Task: estimate the DFT-PBEsol result for SnGe2SiO8 in Immm, No. 71 (+4.5% axial strain in the [001] direction).
Answer: maximum first-shell Si–neighbour separation r_max 2.091 Å and avg. transverse strain ε_T -0.317 %

Task: estimate the r²SCAN+D3(BJ) result for LiMgH2 in P4/mmm, No. 123 (at 10 GPa).
Answer: Debye temperature derived from elastic moduli 689.0 K

Task: estimate the DFT-PBEsol result for KSrHfBiO6 in F-43m, No. 216 (ε_biax = +2.25% in the (001) plane, all other strains zero).
Answer: E_strained − E_unstrained 15.36 meV/atom and average in-plane stress (tensile positive) 7.539 GPa

Task: estimate the DFT (LDA) result for Ni4AuCuSn2 in Amm2, No. 38 (remark: doubtful: it relaxed to a cell whose proportions differ from the given one's by over 8%).
Answer: volume 13.4 Å^3/atom